Simulation summary

When Tm3Au3Sb4 (I-43d) is calculated with r2SCAN, the formation energy per atom is -0.9 eV per atom.
When ZnPo (F-43m) is calculated with r2SCAN, the formation energy per atom is -0.3 eV per atom.
When KGd2CuS4 (Cmcm) is calculated with r2SCAN, the formation energy per atom is -1.9 eV per atom.
When LiCePd2As2 (P-3m1) is calculated with r2SCAN, the formation energy per atom is -1.0 eV per atom.
We ran r2SCAN+rVV10 on ScAlCO (P63mc) and found that its formation energy per atom is -2.0 eV per atom.
We ran r2SCAN+U+rVV10 on Cu8NiV7O32 (Cm) and found that its formation energy per atom is -1.3 eV per atom.
When CrTi3S8 (R-3m) is calculated with r2SCAN+rVV10, the formation energy per atom is -1.3 eV per atom.
When NdNiGe3 (Cmmm) is calculated with r2SCAN, the formation energy per atom is -0.6 eV per atom.
We ran r2SCAN+rVV10 on Mg3ZnS4 (P-43m) and found that its formation energy per atom is -1.5 eV per atom.
When CuZn2(BC4N4)3(CN)4 (Cm) is calculated with r2SCAN+rVV10, the formation energy per atom is 0.3 eV per atom.
We ran r2SCAN on Sc3Ni (Pnma) and found that its formation energy per atom is -0.3 eV per atom.
We ran r2SCAN+rVV10 on NiCu2Zn5 (P4/mmm) and found that its formation energy per atom is -0.1 eV per atom.